Calculated properties

Within r²SCAN+D3(BJ), trigonal RbLiSnCl₆ (P312, No. 149) (external pressure of 3 GPa) is found to have a volume of 25.4 Å³/atom.
hexagonal V₂CPb (P6₃/mmc, No. 194) was studied in hybrid DFT (HSE06), where its elastic constant C33 equals 221.9 GPa, its elastic constant C44 equals 61.07 GPa, its Poisson's ratio (Hill average) equals 0.310, its longitudinal speed of sound in a polycrystal equals 4.738 km/s, its transverse speed of sound in a polycrystal equals 2.486 km/s and its elastic Debye temperature equals 342.4 K.